According to HSE06 hybrid DFT, a Si dangling bond (backed by three Si, a centre of the Pb family) near the interface of SiO2 on Si(001) (0.9 Å into the Si from interface 1, total charge 0, reaction: Si-F + H2O → Si-OH + HF) (remark: one path at one site in one model; the reactants have a lower arrangement; not checked against measurements) has an initial state (IS) energy with the noninteracting neutral passivated defect and H2O gas molecule as the reference of 0.48 eV.